wurtzite AlN (P63mc), Si on Al's site next to a vacancy of Al, charge +1, spin 3/2, about C1 symmetry, nucleus: Al with 4 N at 1.87 to 1.89 Å, 4.64 Å from the atom with the most spin; PBEsol on HSE06 geometries (remark: the ground state is unsure; the isotropic part lacks core polarization); isotropic hyperfine parameter a for ²⁷Al -7.48 MHz; ²⁷Al anisotropic hyperfine constant b (A∥ = a + 2b) 0.28 MHz
α-Al$_{2}$O$_{3}$, carbon atom occupying an aluminum lattice site complexed with a gallium atom occupying an aluminum lattice site, charge +3, spin 1, about C1 symmetry, nucleus: Al with 6 O at 1.82 to 1.99 Å, 1.88 Å from the atom with the most spin; PBEsol on HSE06 geometries (remark: the isotropic part lacks core polarization); isotropic hyperfine parameter a for ²⁷Al -9.91 MHz; ²⁷Al anisotropic hyperfine constant b (A∥ = a + 2b) 0.43 MHz